First-principles data

DD-PBE0 on HSE06 geometries predicts that interstitial O in HfO2 (Pca21) (charge -1, spin 1/2, about C1 symmetry, nucleus: O with 3 Hf at 2.01 to 2.22 Å, 3.93 Å from the atom with the most spin) (remark: this charge is never the stable one; the electron may be partly the host's own) has a ¹⁷O isotropic hyperfine coupling constant of -2.12 MHz, a ¹⁷O dipolar hyperfine coupling T (A∥ = a_iso + 2T) of -3.33 MHz, an e²qQ/h for ¹⁷O of 2.02 MHz and a Voronoi spin population of the atom of 0.017 electrons.

HSE06 hybrid DFT gives the point defect Cu_Al in α-alumina (R3̄c, no. 167) (charge 0, spin 1, about C3 symmetry, nucleus: O with 4 Al at 1.86 to 1.97 Å, 4.66 Å from the atom with the most spin, mean of 3 alike) a ¹⁷O isotropic hyperfine coupling constant of -1.04 MHz, a ¹⁷O dipolar hyperfine coupling T (A∥ = a_iso + 2T) of -0.79 MHz, an e²qQ/h for ¹⁷O of 2.37 MHz, an asymmetry parameter of the electric-field-gradient (EFG) tensor of 0.51, a Voronoi spin population of the atom of 0.008 electrons and a p contribution to the site's PAW-sphere spin magnetisation of 0.007 electrons.

HSE06 hybrid DFT gives N on O's site in α-quartz SiO2 (P3221) (charge 0, spin 1/2, about C1 symmetry, nucleus: O with 2 Si at 1.61 to 1.62 Å, 2.74 Å from the atom with the most spin) a ¹⁷O isotropic hyperfine coupling constant of -0.15 MHz, a ¹⁷O dipolar hyperfine coupling T (A∥ = a_iso + 2T) of -1.79 MHz, an e²qQ/h for ¹⁷O of -5.26 MHz, an asymmetry parameter of the electric-field-gradient (EFG) tensor of 0.13, a Voronoi spin population of the atom of 0.008 electrons and a p contribution to the site's PAW-sphere spin magnetisation of 0.007 electrons.

PBEsol on HSE06 geometries gives a Vac_In-N_O pair in IGZO (InGaZnO₄) (P2/m, no. 10) (Ga and Zn ordered in rows, charge 0, spin 1, on the In site with 6 O at a mean 2.19 Å and the O site with 1 Ga and 3 In at a mean 2.15 Å, about C1 symmetry, nucleus: O with 1 N at 1.23 Å, part of the defect, 1.23 Å from the atom with the most spin) a ¹⁷O isotropic hyperfine coupling constant of -13.4 MHz, a ¹⁷O dipolar hyperfine coupling T (A∥ = a_iso + 2T) of 35.3 MHz, an e²qQ/h for ¹⁷O of -5.55 MHz and a Voronoi spin population of the atom of 0.794 electrons.

r2SCAN on HSE06 geometries predicts that Fe on Ti's site in anatase TiO2 (I41/amd) (charge +2, spin 2, about Cs symmetry, nucleus: O with 1 Fe at 1.86 Å and 2 Ti at 1.99 to 2.01 Å, 1.86 Å from the atom with the most spin) (remark: a lower, rearranged state exists; in a test radical the isotropic part was over 25% off the all-electron value) has a ¹⁷O isotropic hyperfine coupling constant of -3.56 MHz and a ¹⁷O dipolar hyperfine coupling T (A∥ = a_iso + 2T) of -4.78 MHz.

DD-PBE0 on HSE06 geometries gives the point defect Ni_Zn in zinc oxide (ZnO) (charge +1, spin 3/2, about C3v symmetry, nucleus: O with 4 Zn at 1.96 to 1.98 Å, 4.94 Å from the atom with the most spin, mean of 3 alike) a ¹⁷O isotropic hyperfine coupling constant of -0.42 MHz, a ¹⁷O dipolar hyperfine coupling T (A∥ = a_iso + 2T) of -0.32 MHz, an e²qQ/h for ¹⁷O of -0.34 MHz and a Voronoi spin population of the atom of 0.004 electrons.

HSE06 hybrid DFT predicts that interstitial C in monoclinic ZrO2 (P21/c) (charge +1, spin 1/2, about C1 symmetry, nucleus: O with 3 Zr at 2.02 to 2.13 Å, 2.56 Å from the atom with the most spin) (remark: this charge is never the stable one) has a ¹⁷O isotropic hyperfine coupling constant of -7.34 MHz, a ¹⁷O dipolar hyperfine coupling T (A∥ = a_iso + 2T) of -2.28 MHz, a Voronoi spin population of the atom of 0.014 electrons, a s-orbital spin population in the atom's PAW sphere of 0.001 electrons and a p contribution to the site's PAW-sphere spin magnetisation of 0.010 electrons.